formula & space group & case & theory & remark & substitution energy E_sub [eV] \\
\hline
tetragonal Mg2Pd8Zn & P4/mmm & Pt-on-Pd substitution (Pt_Pd) (site 1 of 3), on 1 of 32 sublattice sites & HSE & - & -0.07 \\
tetragonal FePt2Zn & P4/mmm & Au-on-Fe substitution (Au_Fe), on 1 of 8 sublattice sites & GGA-PBEsol & - & 0.87 \\
L12 FePd3 & - & In-on-Pd substitution (In_Pd), on 1 of 24 sublattice sites & MACE-MPA-0 (machine-learned potential) & - & -0.60 \\
Ca4Al6O13 & I-43m & Cu substituting for Al, 1 in 12 & rMS-RPBEl & doubtful: it includes the strain energy of another functional's geometry & 7.58 \\
tetragonal ZrAuAl2 & P4/mmm & Zn-on-Al substitution (Zn_Al), on 1 of 16 sublattice sites & GGA-PBEsol & - & 0.44 \\
tetragonal Cs2Rb2OBr2 & I4/mmm & F-on-O substitution (F_O), on 1 of 5 sublattice sites & HSE & - & -1.78 \\
monoclinic Al4As3Sb & Cm & Si-on-As substitution (Si_As) (site 3 of 4), on 1 of 12 sublattice sites & r²SCAN & - & 2.11 \\
monoclinic Cd4HgO5 & C2/m & Cl-on-O substitution (Cl_O) (next to 6 Cd), on 1 of 15 sublattice sites & MACE-MPA-0 (machine-learned potential) & - & 0.96 \\